Computed values

## gaseous SnH(NMe2)2, name: bis(dimethylamido)hydridotin
binary-encounter-Bethe (BEB) theory on G0W0 levels//ωB97X-D3(BJ) results
remark: this method missed its lab check
peak total electron-impact ionization cross section: 22.5 Å²

## gaseous SbF2Br, name: bromodifluoroantimony
binary-encounter-Bethe (BEB) theory on G0W0 levels//ωB97X-D3(BJ) results
remark: this method missed its lab check
peak total electron-impact ionization cross section: 9.95 Å²

## gaseous SiMe2(OEt)2, name: diethoxydimethylsilane
binary-encounter-Bethe (BEB) theory on Hartree-Fock orbitals with an ωB97M-V threshold results
remark: this method missed its lab check
peak total electron-impact ionization cross section: 21.8 Å²

## gaseous Mo(NtBu)2(NMe2)2, name: bis(tert-butylimido)bis(dimethylamido)molybdenum
binary-encounter-Bethe (BEB) theory on G0W0 levels//ωB97X-D3(BJ) results
remark: not checked against measurements
peak total electron-impact ionization cross section: 52.5 Å²
electron energy at the peak of the ionization cross section: 72 eV